{"compound": "PdPtZrMg", "space_group": "F4̄3m", "method": "HSE06", "density of states within about 0.4 eV of the Fermi level [states/eV per atom]": 0.493}
{"compound": "Ni₃RhLa₂Si₄", "space_group": "P4̄m2", "system": "neutral oxygen interstitial, supercell of 30 atoms", "method": "r²SCAN+rVV10", "density of states within about 0.4 eV of the Fermi level [states/eV per atom]": 0.496}
{"compound": "pyrochlore Mo₂Y₂O₇", "system": "substitutional calcium impurity at the yttrium site, 1 out of 8", "method": "BEEF-vdW", "density of states within about 0.4 eV of the Fermi level [states/eV per atom]": 0.291, "spin polarisation near the Fermi level [%]": 97.07, "net spin moment of the cell [μB]": 15, "largest spin moment on one atom [μB]": 1.693}
{"compound": "CuIr₇", "space_group": "Fm3̄m", "method": "vdW-DF3-opt2", "density of states within about 0.4 eV of the Fermi level [states/eV per atom]": 1.201}
{"compound": "PtCaSb", "space_group": "Pnma", "method": "PBEsol", "density of states within about 0.4 eV of the Fermi level [states/eV per atom]": 0.394}
{"compound": "Ga₆AgBa", "space_group": "P4/mmm", "system": "neutral silver vacancy, supercell of 32 atoms", "method": "r²SCAN+D3(BJ)", "remark": "doubtful: the average over energy may be far from the value at the Fermi level itself, and can even change the other way", "density of states within about 0.4 eV of the Fermi level [states/eV per atom]": 0.285}
{"compound": "Ir₃Si", "space_group": "I4/mcm", "method": "r²SCAN-L", "density of states within about 0.4 eV of the Fermi level [states/eV per atom]": 0.590}
{"compound": "Cu₃Ni₂Ba", "space_group": "Cmcm", "system": "neutral oxygen interstitial, supercell of 24 atoms", "method": "BEEF-vdW", "density of states within about 0.4 eV of the Fermi level [states/eV per atom]": 0.701}
{"compound": "Mg15Sc", "space_group": "P-6m2", "system": "Li substituting for Mg (site 3 of 5), 1 in 45", "method": "PBEsol", "density of states within about 0.4 eV of the Fermi level [states/eV per atom]": 0.494}
{"compound": "Mo₂Nb₂CN₃", "space_group": "P3m1", "system": "substitutional vanadium impurity at the niobium site (site 2 of 2), 12.5% V doping", "method": "PBEsol", "density of states within about 0.4 eV of the Fermi level [states/eV per atom]": 0.426}
{"compound": "Cr3Si-type AlMo₃", "system": "substitutional palladium impurity at the molybdenum site, 1 out of 24", "method": "PBEsol", "density of states within about 0.4 eV of the Fermi level [states/eV per atom]": 0.535}
{"compound": "VZr₄CN₄", "space_group": "P1", "system": "neutral zirconium vacancy (site 1 of 4), supercell of 30 atoms", "method": "PBEsol", "density of states within about 0.4 eV of the Fermi level [states/eV per atom]": 0.327}